Q: What does r2SCAN + spin-orbit coupling give for Ca5Ge3 (space group I4/mcm, #140) (remark: The undoped crystal's own electrons and holes change the coefficient by 10 μV/K or more up to 10²¹ per cm³ at 300 K, up to 10²¹ at 600 K and up to 10²¹ at 900 K, and the second set's often at heavier doping and lower temperature too. Those values, of which some even have their sign reversed, hang on the overlap, and on giving electrons and holes the same relaxation time. r2SCAN can close a real gap. HSE06 gives these bands no gap)?
A: The relaxation-time-normalized electrical conductivity of the undoped crystal parallel to the a axis at 300 K is 12 ×10¹⁸ per Ω m s, the relaxation-time-normalized electrical conductivity of the undoped crystal parallel to the a axis at 600 K is 19 ×10¹⁸ per Ω m s, the relaxation-time-normalized electrical conductivity of the undoped crystal parallel to the a axis at 900 K is 27 ×10¹⁸ per Ω m s, the σ_cc/τ at zero doping and T = 300 K is 12 ×10¹⁸ per Ω m s, the σ_cc/τ at zero doping and T = 600 K is 12 ×10¹⁸ per Ω m s and the σ_cc/τ at zero doping and T = 900 K is 14 ×10¹⁸ per Ω m s.

Q: What does r2SCAN + spin-orbit coupling give for AgPt2S4 (space group P2/m) (remark: The undoped crystal's own electrons and holes change the coefficient by 10 μV/K or more up to 10¹⁸ per cm³ at 600 K and up to 10¹⁹ at 900 K, and the second set's often at heavier doping and lower temperature too. Those values, of which some even have their sign reversed, hang on the gap, and on giving electrons and holes the same relaxation time. r2SCAN usually makes a gap too narrow. HSE06 gives these bands a gap of 1.12 eV)?
A: The undoped conductivity σ divided by scattering time τ at 300 K is 0.00017 ×10¹⁸ per Ω m s, the undoped conductivity σ divided by scattering time τ at 600 K is 0.051 ×10¹⁸ per Ω m s and the undoped conductivity σ divided by scattering time τ at 900 K is 0.45 ×10¹⁸ per Ω m s.

Task: estimate the r2SCAN + spin-orbit coupling result for wurtzite-stannite Cu2HgGeS4 (remark: The undoped crystal's own electrons and holes change the coefficient by 10 μV/K or more up to 10¹⁹ per cm³ at 600 K and up to 10²⁰ at 900 K, and the second set's often at heavier doping and lower temperature too. Those values, of which some even have their sign reversed, hang on the gap, and on giving electrons and holes the same relaxation time. r2SCAN usually makes a gap too narrow. HSE06 gives these bands a gap of 1.18 eV).
Answer: relaxation-time-normalized electrical conductivity of the undoped crystal parallel to the a axis at 300 K 0.0018 ×10¹⁸ per Ω m s, relaxation-time-normalized electrical conductivity of the undoped crystal parallel to the a axis at 600 K 0.15 ×10¹⁸ per Ω m s, relaxation-time-normalized electrical conductivity of the undoped crystal parallel to the a axis at 900 K 0.80 ×10¹⁸ per Ω m s, undoped conductivity σ along lattice vector b divided by scattering time τ at 300 K 0.0016 ×10¹⁸ per Ω m s, undoped conductivity σ along lattice vector b divided by scattering time τ at 600 K 0.13 ×10¹⁸ per Ω m s and undoped conductivity σ along lattice vector b divided by scattering time τ at 900 K 0.67 ×10¹⁸ per Ω m s

Task: estimate the r2SCAN + spin-orbit coupling result for rhombohedral silver antimony telluride (remark: The undoped crystal's own electrons and holes change the coefficient by 10 μV/K or more up to 10²¹ per cm³ at 300 K, up to 10²¹ at 600 K and up to 10²¹ at 900 K, and the second set's often at heavier doping and lower temperature too. Those values hang on the overlap, and on giving electrons and holes the same relaxation time. r2SCAN can close a real gap. HSE06 gives these bands no gap).
Answer: undoped conductivity σ divided by scattering time τ at 300 K 150 ×10¹⁸ per Ω m s, undoped conductivity σ divided by scattering time τ at 600 K 160 ×10¹⁸ per Ω m s and undoped conductivity σ divided by scattering time τ at 900 K 170 ×10¹⁸ per Ω m s

Task: estimate the r2SCAN + spin-orbit coupling result for Ba2MgSbAs (space group Cmc21, #36) (remark: The undoped crystal's own electrons and holes change the coefficient by 10 μV/K or more up to 10¹⁸ per cm³ at 900 K, and the second set's often at heavier doping and lower temperature too. Those values hang on the gap, and on giving electrons and holes the same relaxation time. r2SCAN usually makes a gap too narrow. HSE06 gives these bands a gap of 1.24 eV).
Answer: undoped conductivity σ divided by scattering time τ at 600 K 0.00014 ×10¹⁸ per Ω m s and undoped conductivity σ divided by scattering time τ at 900 K 0.0080 ×10¹⁸ per Ω m s

Q: What does HSE06 + spin-orbit coupling give for SrCuInS3 (space group P21/m, #11)?
A: The undoped conductivity σ divided by scattering time τ at 900 K is 0.00024 ×10¹⁸ per Ω m s.

Q: What does r2SCAN + spin-orbit coupling give for WMo2S6 (space group P3m1, #156) (remark: The undoped crystal's own electrons and holes change the coefficient by 10 μV/K or more up to 10¹⁸ per cm³ at 900 K, and the second set's often at heavier doping and lower temperature too. Those values hang on the gap, and on giving electrons and holes the same relaxation time. r2SCAN usually makes a gap too narrow. HSE06 gives these bands a gap of 1.45 eV)?
A: The undoped conductivity σ divided by scattering time τ at 600 K is 0.00026 ×10¹⁸ per Ω m s and the undoped conductivity σ divided by scattering time τ at 900 K is 0.014 ×10¹⁸ per Ω m s.

Q: What does r2SCAN + spin-orbit coupling give for WMoSe4 (space group P-6m2, #187) (remark: The undoped crystal's own electrons and holes change the coefficient by 10 μV/K or more up to 10¹⁸ per cm³ at 900 K, and the second set's often at heavier doping and lower temperature too. Those values hang on the gap, and on giving electrons and holes the same relaxation time. r2SCAN usually makes a gap too narrow. HSE06 gives these bands a gap of 1.27 eV)?
A: The undoped conductivity σ divided by scattering time τ at 600 K is 0.00076 ×10¹⁸ per Ω m s and the undoped conductivity σ divided by scattering time τ at 900 K is 0.032 ×10¹⁸ per Ω m s.